First-principles data

Task: estimate the MACE-MPA-0 (machine-learned potential) result for Mn2FeCo [Pmm2] (-1% uniaxial strain along [001]).
Answer: energy relative to the unstrained cell 0.935 meV/atom and uniaxial stress, positive in tension -2.841 GPa